Computed values

sphalerite (ZnS), Cd–vacancy pair moving on the Zn sublattice, path: the lowest for long-range travel, charge -2 / HSE (remark: a rival form or path lies close; not checked against measurements) / migration volume (positive if pressure raises the barrier) -2.7 Å³ / strain derivative of the migration barrier for biaxial strain in the (001) plane (tensile positive), minimum over orientations -29 meV/% / dE_m/dε for in-plane biaxial strain, (001) plane (ε > 0 in tension, max. over orientations) 89 meV/% / smallest signed change in migration barrier per unit tensile strain over all orientations, uniaxial stress along [110] -16 meV/% / maximum strain derivative of the migration barrier over orientations, uniaxial stress along [110] (tensile strain positive) 64 meV/%
Nb (space group Im-3m), Cr migration by the vacancy mechanism, path: the lowest for long-range travel, on Nb's site, paired with a vacancy of Nb / r²SCAN (remark: an unconfirmed saddle; the same calculation in PBEsol missed its lab check) / migration volume (positive if pressure raises the barrier) 2.9 Å³ / strain derivative of the migration barrier for biaxial strain in the (110) plane (tensile positive), minimum over orientations -92 meV/% / dE_m/dε for in-plane biaxial strain, (110) plane (ε > 0 in tension, max. over orientations) 63 meV/% / strain derivative of the migration barrier for uniaxial stress along [100] (tensile strain positive) -9 meV/%